First-principles data

Formula	Space group	Case	Method	Remark	Result	experimental value
Zn$_3$CdS$_4$	-	(11-20) film, ≈8-Å-thick layer with the outermost S substituted by Se, indices in the ordered crystal's lattice basis	PBE+D3	-	E$_{vac}$ − E$_{VBM}$ 6.13 eV	-
epsilon-titanium monoxide	-	(10-10) face, 7.3 Å thick layer	LDA	doubtful: it includes the strain energy of another functional's geometry	surface energy σ 2.38 J/m²	-
BiSbTe$_3$	-	sheet	r²SCAN	doubtful	E$_{vac}$ − E$_{VBM}$ 5.29 eV	-
Zn$_2$CdMgS$_4$	P3m1	(11-20) face, 9.8 Å thick layer	PBE+D3(BJ)	-	E$_{vac}$ − E$_{VBM}$ 6.15 eV	-
HgZn4S5	R3m	-	Stillinger-Weber (force field)	-	stiffness matrix element C44 21.28 GPa	-
SnAl$_2$O$_5$	Cmcm	-	LDA	-	conduction-band effective mass 0.38 m₀	-
hexagonal-diamond Ge	P63/mmc	(0001) surface, 9.9 Å film, hydrogen-capped	HSE03	-	computed E$_g$ 0.77 eV	-
Hf2TiCN2	P3m1	neutral Ti vacancy, 24-atom cell, from the pure elements	PET-MAD-S 1.6 (machine-learned potential)	-	E$_f$ 5.13 eV	-
wurtzite zinc oxide	P6$_3$mc	(10-10) face, 5.7 Å thick layer	r²SCAN	-	computed minimum direct energy gap 1.675 eV	bulk ZnO (P63mc): band gap 3.44 eV (0 K)
Fe2SSe	P21/m	sheet, 3 layers	rVV10	doubtful	mean NN distance 2.208 Å; thickness t measured between outermost atomic centres 13.50 Å; avg. interlayer spacing 5.319 Å	-
BiSb3Se2Te4	-	sheet	HSE06@PBE	-	computed largest gap near E$_F$ 1.037 eV; computed HOMO-LUMO energy gap ΔE$_{HL}$ 1.037 eV	-
NiNaKF$_6$	F-43m	-	PET-MAD-S 1.6 (machine-learned potential)	-	elastic Debye temperature θ$_D$ 273.4 K	-